Calculated properties

According to PBE, Ce2Mn2Cu6Zn9 [#166] has a largest atomic moment of 3.09 μB, a magnetisation of 0.00 T and a size of the spin polarisation at Fermi level of 0.0 %.
According to r2SCAN, LiOH·4H2O [#1] has a net magnetic moment of 0.00 μB/atom.
At the r2SCAN level, LuSnTaO6 [#14] shows a volume of 12.2 Å³/atom.
According to r²SCAN+U, K2CoI3F [#8] has a formation energy of -1.50 eV/atom.
According to HSE06, K3Ba2MgSb3 [Amm2] has a net magnetic moment of 0.00 μB/atom.
According to r2SCAN, wurtz-stannite Cu2FeSiS4 has a volume of 17.9 Å³/atom.
According to r2SCAN, Ta2VO6(AsO4) [Cm] has a net magnetic moment of 0.00 μB/atom.
According to PBE, RbMgP [#129] has a density of 2.84 g/cm³, an energy above competing phases of -125 meV/atom and a cohesive energy of 2.55 eV/atom.
At the GLLB-SC level, RbYO2 [R-3m] shows a theoretical excess of the least direct gap over the band gap in GLLB-SC of 0.13 eV.
At the r²SCAN+rVV10 level, BaHgGeTe4 [I-4] shows a net magnetic moment of 0.00 μB/atom.
According to r2SCAN, SrWO4 [#121] has a density of 5.71 g/cm³, an energy above competing phases of 109 meV/atom and a cohesive energy of 6.30 eV/atom. In experiments on SrWO4 (scheelite, I41/a), the density is 6.35 g/cm³ (calculated from X-ray cell).
According to r2SCAN, LuNi4In [#216] has a density of 10.51 g/cm³, an energy above competing phases of -45 meV/atom, a cohesive energy of 4.61 eV/atom and a states at Fermi level of 0.77 per eV per atom.
At the the RPA on formation and cohesion (on r²SCAN's orbitals) level, Li8SnSi [#83] (remark: from white Sn) shows a formation energy by the RPA of -0.31 eV per atom.
According to r²SCAN+rVV10, alpha-Cu(IO3)2 has a density of 5.43 g/cm³, an energy above competing phases of -51 meV/atom and a cohesive energy of 3.13 eV/atom. In the lab, it shows a density of 5.275 g/cm³ (α, monoclinic).
At the r²SCAN+rVV10 level, CrAsTe3 [#12] shows a theoretical least direct gap of 0.56 eV.
According to the Bethe-Salpeter equation (on r²SCAN's bands), CaNb2O6 [Pbcn] has a binding energy of the lowest singlet exciton by the Bethe-Salpeter equation of 1.173 eV, a separation of the lowest singlet from the first that isn't dark of 0.000 meV and a height of the lowest singlet exciton above the lowest triplet of 129.6 meV.